With r²SCAN+rVV10, we obtain for Ba3BiN in P63/mmc a gap slope with pressure of -60.1 meV/GPa, a calculated gap slope with log volume of 1.74 eV, a calculated least direct gap slope with log volume of 1.74 eV and a hydrostatic bulk modulus of 29.0 GPa.